Compound	System	Method	Remark	Result
SiO2 on Si0.75Ge0.25(001) strained to the silicon lattice	Si dangling bond (backed by two Si and one Ge, a centre of the Pb family) with added O near the interface, 0.9 Å from interface 1 on the Si0.75Ge0.25 side	TASK	one site in one model; one charge is only metastable; a lower structure may be missing; the passivant also bonds to other atoms; includes a wider rearrangement of the stack; its rebonding leaves an atom further out short of a bond; the same calculation in HSE06 missed its lab check	energy of the +1/0 transition level relative to the valence-band edge of Si0.75Ge0.25 -0.28 eV
interstitial H near the interface of HfO2/SiO2 on Si0.75Ge0.25(001) strained to Si	0.6 Å into the amorphous SiO2 from interface 4, the lower (001) face of Si0.75Ge0.25 against SiO2, bonded to 2 Si at charge +1, bonded to 1 Si at charge -1	HISS	one site in one model; the same calculation in HSE06 missed its lab check	energy of the 0/-1 transition level relative to the valence-band edge of Si0.75Ge0.25 0.84 eV